First-principles data

transition-state theory on r²SCAN+rVV10 gives the reaction F* + HfCl4 → Cl* + HfFCl3 on a-SiO2 with 4.1 F/nm² (1.45 nm² supercell, gas pressure 10 Pa) (remark: this method missed its lab check on sticking probabilities; an unconfirmed saddle; one patch of a glass that a learned potential made; the slab has a lower form; with estimated vibrations) an Arrhenius activation energy of the reaction from the adsorbed state at 250 °C of 0.97 eV, a log10 of the prefactor of the reaction from the adsorbed state in s⁻¹ at 250 °C of 12.2, a base-10 logarithm of the unimolecular rate constant from the adsorbed state in s⁻¹ at 250 °C of 2.9, a base-10 logarithm of the reverse rate coefficient in s⁻¹ at 250 °C of 8.2 and a log10 of the fraction of impinging molecules that react at 250 °C of -8.7.